DFT results

According to r2SCAN, As on Si's site in beta-Si3N4 (space group P63/m) (charge +1) has a QTAIM charge of a single N atom 3.4 Å away from the defect centre of -2.31 e.
At the r2SCAN on r2SCAN+rVV10 geometries level, an N atom (in C4H12NSi; bonded to 2 C and Si; accepting an H bond from O) of the adsorbed product of the step O-H* + SiMe2(NMe2)2 → O-SiMe2(NMe2)* + HNMe2 on amorphous SiO2 with 4.1 OH per nm² (coverage 0.69 per nm²) (remark: one small patch, and a learned potential made the glass; the surface is metastable, as it has a lower form; the product may have lower forms) shows a Bader atomic charge q(N) in the electronic ground state of -1.49 e, a q_Bader(N) with the core hole (hole charge included) of -1.32 e and an adsorbate Bader electron gain in the core-hole state (overstates charge transfer) of 0.13.
At the r2SCAN level, the point defect P_Al in wurtzite aluminum nitride (space group P63mc, No. 186) (in the q = 0 charge state) shows a mean Bader charge per atom for 3 N atoms lying 1.8 Å from the defect center of -2.25 e, a QTAIM charge of a single N atom 2.8 Å away from the defect centre of -2.36 e, a mean Bader charge per atom for 9 Al atoms lying 3.1 Å from the defect center of 2.40 e, a QTAIM charge of a single N atom 3.1 Å away from the defect centre of -2.39 e, a QTAIM charge of a single Al atom 3.2 Å away from the defect centre of 2.40 e and a QTAIM charge of a single Al atom 4.8 Å away from the defect centre of 2.42 e.